| Compound | System | Theory | Mean Zr–C bond distance [Å] | Smallest intermolecular C–H separation [Å] | Smallest intermolecular H–H separation [Å] | Smallest intermolecular C–C separation [Å] |
|---|---|---|---|---|---|---|
| solid Zr(CH2tBu)(C5H5)2(Me) (CH2tBu has SMILES CC(C)(C)[CH2-]) | molecular crystal, orthorhombic, Pbca, Z = 8 | rev-vdW-DF2 | 2.498 | 2.64 | 2.10 | 3.54 |